Simulation summary

| Crystal | Space group | System | Theory | Remark | Formation energy [eV/atom] | measured |
|---|---|---|---|---|---|---|
| Sc2Ru6C | Fm-3m, No. 225 | - | AM05 | doubtful: it includes the strain energy of another functional's geometry | -0.2 | - |
| Zr2ZnC | P63/mmc, No. 194 | - | MS-PBEl | doubtful: it includes the strain energy of another functional's geometry | -0.6 | - |
| AlGa4NAs4 | R3m, No. 160 | - | PET-MAD-S 1.6 (machine-learned potential) | - | -0.4 | - |
| Sr2V3O8 | C2/m, No. 12 | - | SCAN+rVV10 | doubtful: it includes the strain energy of another functional's geometry | -3.0 | - |
| zinc aluminum selenide | R-3m, No. 166 | - | LDA | - | -0.7 | - |
| In5GaP4Sb2 | Pm, No. 6 | - | r2SCAN | - | -0.3 | - |
| WPt3S8 | C2/m, No. 12 | - | rev-vdW-DF2 | - | -0.5 | - |
| Pb2CoO2Cl2 | I4/mmm, No. 139 | - | rev-vdW-DF2 | - | -1.1 | - |
| Cu3AgO4 | Cmmm, No. 65 | - | PBEsol | - | -0.5 | - |
| Cs2PtIClBr2 | Pm | - | PBEsol | - | -1.3 | - |
| Nb10Sn7 | P-31m | - | PBEsol | - | -0.1 | - |
| MoMnPt4Al2 | P4mm, No. 99 | - | PBEsol | - | -0.5 | - |
| manganese ditelluride | C2/m, No. 12 | - | rev-vdW-DF2 | - | -0.2 | MnTe2 (Pa-3): formation enthalpy = -30 kcal/mol (298 K) |
| SrBaBi | I4/mmm | - | r2SCAN | - | -0.9 | - |
| V3Se4Te2 | P3m1, No. 156 | - | HSE06+D3(BJ) | doubtful: it includes the strain energy of another functional's geometry | -0.7 | - |
| NbWTe4 | - | two-dimensional crystal | PBEsol | - | -0.2 | - |
| VPt3Se5Te3 | P3m1, No. 156 | - | rVV10 | - | -0.4 | - |
| Mn3Fe | P63/mmc, No. 194 | - | RPA@r²SCAN | doubtful: it includes the strain energy of another functional's geometry | 0.1 | - |
| Pb2Hg3S4Se | Imm2, No. 44 | - | PBEsol+D3(BJ) | doubtful: it includes the strain energy of another functional's geometry | -0.2 | - |
| stannite copper cadmium germanium selenide | I-42m, No. 121 | - | PBEsol | - | -0.3 | - |
| InSnBi | Fddd, No. 70 | - | r2SCAN | doubtful: it includes the strain energy of another functional's geometry | 0.2 | - |
| Ca5Mg | C2/m, No. 12 | - | HSE06 | doubtful: it relaxed to a cell whose proportions differ from the given one's by over 8% | 0.0 | - |
| AlNbCN | P-6m2, No. 187 | - | TPSS | doubtful: it includes the strain energy of another functional's geometry | -0.7 | - |
| ordered Hf0.5Zr0.5Pd3 | P4/mmm, No. 123 | - | PBEsol | - | -0.9 | - |
| Co2IrAl4 | R-3m, No. 166 | - | r2SCAN | - | -0.6 | - |
| SnSeTe | P21/m, No. 11 | - | HSE06+D3(BJ) | doubtful: it includes the strain energy of another functional's geometry | -0.2 | - |
| SiO2 | P6222 | - | r2SCAN | - | -3.0 | SiO2 (alpha, P3121): formation enthalpy = -910.94 kJ/mol, or -3.1471 eV/atom (298 K) |
| Sn5Se4 | I4/m | - | SevenNet-0 (machine-learned potential) | - | -0.3 | - |
| PdIn2 | I4/mcm | - | r²SCAN+rVV10 | doubtful: it includes the strain energy of another functional's geometry | -0.4 | - |
| CuAgAl2S3Te | P1, No. 1 | P1 order with 50% unlike pairs | PBEsol | - | -0.6 | - |
| HgTa2O6 | P42/mnm, No. 136 | - | BEEF-vdW | - | -2.3 | - |
| Ti3NiTe6 | R-3, No. 148 | - | LDA | - | -0.6 | - |